formula  symmetry  system  method  result
TiRh2Al3  P4/mmm  +1.5% biaxial strain in the (001) plane  PET-OMat-S (machine-learned potential)  strain energy Es 4.456 meV per atom; average in-plane stress (σxx + σyy)/2 (tensile > 0) 3.226 GPa
LaY2NC2  P-3m1  +2% biaxial strain in the (0001) plane  PET-OMAD-S (machine-learned potential)  strain energy Es 10.71 meV per atom; average in-plane stress (σxx + σyy)/2 (tensile > 0) 4.885 GPa
NaCl-type scandium monosulfide  -  +1.2% uniaxial strain along [110]  PET-OMat-S (machine-learned potential)  strain energy Es 0.607 meV per atom; σ_uniaxial (tensile > 0) 0.900 GPa
Ga2AsSb  #115  +1.5% biaxial strain in the (001) plane  PET-OMAD-S+D3(BJ) (machine-learned potential)  strain energy Es 2.727 meV per atom; average in-plane stress (σxx + σyy)/2 (tensile > 0) 1.178 GPa